Calculated properties

low quartz (SiO2), nearest-neighbor B_Si–N_O pair, charge +1, C1 symmetry, local vibrational mode: the 3rd highest of 3, shared by the defect's N and B, in a phonon gap by HSE06 at r2SCAN's lattice (remark: its lab check passed, but had no case like this) -> harmonic wavenumber 1014 cm-1
otherwise H-covered Si(001)-2×1, band of the twist of SiH2 bonded to two Si (one mode per cell) at the reacting site before the step Cl* + H* → HCl(g) (with both atoms from the first of two neighbouring top atoms that aren't dimerised (SiH-Cl and SiH-H); each site atom also has an outer H), 2.4 nm² cell by DFT-PBEsol -> harmonic wavenumber 577 cm-1